Computed values

## monoclinic Sb2S3 (P2_1/c)
HSE06+D3(BJ) results
calculated band gap: 2.29 eV
experiment: Sb2S3 (Pnma): band gap = 1.62 eV

## rhombohedral Se (R-3), P = 8 GPa
LDA (VWN) results
calculated band gap: 0.65 eV
experiment: Se (rhombohedral (Se6 rings), R-3) at ambient pressure: band gap = 1.9 eV

## orthorhombic lanthanum zinc germanide (LaZnGe) (Imma)
HISS results
calculated band gap: 0.00 eV

## rhombohedral ordered Ga0.8Al0.2P0.2As0.8 (R3m), -2.25% biaxial strain parallel to (0001)
hybrid DFT (HSE06) results
calculated band gap: 1.75 eV

## triclinic ordered LiIn0.5Al0.5Se0.5S1.5 (P1), +1.6% biaxial strain parallel to (001)
hybrid DFT (HSE06) results
calculated band gap: 3.74 eV

## trigonal ordered Mg0.5Hg0.5S0.25Se0.75 (P3m1), -1% biaxial strain parallel to (10-10)
DFT (LDA) results
remark: doubtful: the gap is so narrow that the bands may be crossed or inverted
calculated band gap: 0.03 eV

## orthorhombic ordered In0.5Ga0.5SbP2 (Amm2)
hybrid DFT (HSE06) results
calculated band gap: 0.00 eV

## LuScCu2O2Te2 (P4mm)
hybrid DFT (HSE06) results
calculated band gap: 1.25 eV

## trigonal ordered SnS1.5Te0.5 (P-3m1), -0.5% biaxial strain parallel to (0001)
HSE06+D3(BJ) results
calculated band gap: 1.03 eV

## Al5AsSb4 (R3m), at 2 GPa
mBEEF results
calculated band gap: 1.01 eV

## tetragonal CdCuAgGeS4 (I-4)
hybrid DFT (HSE06) results
calculated band gap: 1.51 eV

## orthorhombic Sc3Se2S (Immm), +1% [001] uniaxial strain
hybrid DFT (HSE06) results
calculated band gap: 0.00 eV